DFT results

compound	space group	theory	result
Ce6PuO12	R-3	r²SCAN+U	per-atom electron population of the occupied Pu(5f) states 4.8; DOS-weighted average of E − EF over occupied Pu 5f states -2.51 eV; per-atom electron population of the occupied O(2p) states 4.7; DOS-weighted average of E − EF over occupied O 2p states -3.87 eV
PdSnZr	Pnma, no. 62	r²SCAN	interband ε2 at 3 eV 13; interband ε2 at 5 eV 9.3
Ga2PdYb	Cmcm, no. 63	r²SCAN	Bader volume averaged over Yb sites 15.9 Å³; Bader volume averaged over Pd sites 21.4 Å³; Bader volume averaged over Ga sites 18.1 Å³
Rh6IrPd	C2/m	r²SCAN	interband ε2 at 3 eV 15; interband ε2 at 5 eV 4.1
AgCaSn3	Cm, no. 8	r²SCAN	Bader volume averaged over Ca sites 16.9 Å³; Bader volume averaged over Ag sites 25.6 Å³; Bader volume averaged over Sn sites 31.5 Å³
Ba4PtCu3	Pmm2	r²SCAN	total DOS at the Fermi energy calculated with SOC 0.74 per eV per atom
CNSe2Y4	P2/m, no. 10	r²SCAN	reflectance at 450 nm 27 %; reflectance at 550 nm 28 %; reflectance at 633 nm 26 %; reflectance at 650 nm 25 %
La4Co3	R-3m	r²SCAN	(ρλ)_max (worst transport axis) 52.5 ×10⁻¹⁶ Ω m²
FeNi2Ta	P4/mmm, no. 123	r²SCAN + spin-orbit coupling	magnetocrystalline anisotropy coefficient -1.76 MJ/m³; magnetocrystalline anisotropy energy -0.54 meV per magnetic atom; spin magnetisation 0.22 T
Ga3IrRu2Zr3	P-62m, no. 189	r²SCAN	unscreened free-carrier plasma energy ħω_p 3.39 eV; minimum unscreened ħω_p over polarizations 2.90 eV; lowest plasmon frequency 17.41 eV; solar absorptance αs (opaque) 46 %; visible transmittance T_vis at a film thickness of 10 nm 20 %; width of the hyperbolic region 0.00 eV
FeO8P2Sb	P21/m, no. 11	r²SCAN+U+rVV10 shifted to the HSE06 gap	refractive index in the long-wavelength limit 1.91; high-frequency relative permittivity 3.64; n(589 nm) 1.99; long-wavelength birefringence 0.136; birefringence at a wavelength of 589 nm 0.182; Abbe number 12
Zr2CuAl5	Pbam	r²SCAN	L* (CIELAB colour) 77; redness (a*) -2; colour coordinate b* -1; chroma in the CIE L*a*b* colour space 2
Bi2CsKMg2	P4mm, no. 99	r²SCAN+rVV10	volume per atom 35.9 Å³ per atom
YbCmV2O8	I-4m2	r²SCAN	effective density of states at the valence band edge at 300 K 8.4e+20 per cm³; splitting between the top valence band and the next same-spin band 0.00 eV; energy spacing ΔE between the α- and β-spin valence-band tops 0.90 eV
AgCaCoGe	P4/nmm, no. 129	r²SCAN	real dielectric function ε1(633 nm) -5.1; imaginary part of the dielectric constant at a wavelength of 633 nm 12
Na3LiCe3S8	R-3m	HSE06	calculated min. direct gap 1.82 eV; calculated band-gap energy (incl. SOC) 1.66 eV; calculated min. direct gap (incl. SOC) 1.71 eV